With BEEF-vdW, we obtain for a neutral Te-on-Ni antisite (8-fold site) in VNi2Te3 (P21/m) (24-atom cell, from the pure elements) (remark: doubtful: it includes the strain energy of another functional's geometry) a ΔEf of 2.33 eV.
With DFT (PBEsol), we obtain for a neutral antimony-on-gallium antisite defect (next to 4 P) in Ga8P5Sb3 (R3, #146) (32-atom cell, from the pure elements) a ΔEf of 0.74 eV.
Calculations on the neutral rhodium vacancy in Rh4Ni (I4/m, #87) (30-atom cell, Rh-rich) with r2SCAN+rVV10 (remark: doubtful: it includes the strain energy of another functional's geometry) yield a ΔEf of 2.00 eV.
Calculations on the neutral magnesium vacancy in BaMg2MnSe4 (Cmcm, #63) (32-atom cell, from the pure elements) with MACE-MPA-0 (machine-learned potential) yield a ΔEf of 2.36 eV.
Calculations on the neutral antimony vacancy in Mn2CoSb (F-43m, #216) (32-atom cell, from the pure elements) with DFT (PBEsol) (remark: doubtful) yield a ΔEf of -0.34 eV.
Calculations on a neutral interstitial helium atom in aluminum monoxycarbide (I-42d, #122) (32-atom cell, from the pure elements) with rVV10 (remark: doubtful: it includes the strain energy of another functional's geometry) yield a ΔEf of 2.38 eV.
Calculations on a neutral K vacancy (13-fold site) in K2Na2SSe (P4mm) (24-atom cell, from the pure elements) with DFT (PBEsol) yield a ΔEf of 2.98 eV.
With SevenNet-0 (machine-learned potential), we obtain for a neutral interstitial oxygen atom in In4AlN2As3 (P1, #1) (30-atom cell, from the pure elements) a ΔEf of -2.24 eV.
With DFT (PBEsol), we obtain for a neutral iron-on-iridium antisite defect in Fe3IrSi4 (R3, #146) (32-atom cell, from the pure elements) a ΔEf of -0.04 eV.
Calculations on a neutral interstitial copper atom in NaSnGaF6 (P312, #149) (27-atom cell, from the pure elements) with SevenNet-0 (machine-learned potential) yield a ΔEf of 2.52 eV.
With DFT (PBEsol), we obtain for a neutral Ru-on-Cu antisite (site 2 of 4) in RuNiCu4Al6 (P4mm) (48-atom cell, from the pure elements) a ΔEf of -1.66 eV.
Calculations on a neutral Ag-on-Al antisite (site 1 of 3) in Ba2Ag3ZnAl4 (P-4m2) (40-atom cell, from the pure elements) with optPBE-vdW (remark: doubtful: it includes the strain energy of another functional's geometry) yield a ΔEf of 0.26 eV.
Calculations on a neutral antimony-on-vanadium antisite defect in NbVGe2Sb2 (P4mm, #99) (24-atom cell, from the pure elements) with hybrid DFT (HSE06) (remark: doubtful: it includes the strain energy of another functional's geometry) yield a ΔEf of 4.94 eV.
Calculations on the neutral platinum vacancy (site 2 of 4) in Hf2Pt9Ga (P4/mmm, #123) (24-atom cell, from the pure elements) with rMS-RPBEl (remark: doubtful: it includes the strain energy of another functional's geometry) yield a ΔEf of 2.32 eV.
With hybrid DFT (HSE06), we obtain for a neutral boron interstitial in NaBH3 (P-1, #2) (60-atom cell, from the pure elements) a ΔEf of 3.11 eV.
With PET-OMat-S (machine-learned potential), we obtain for a neutral Rh vacancy in Mg2RhAu4 (I4/mmm) (28-atom cell, from the pure elements) a ΔEf of 1.31 eV.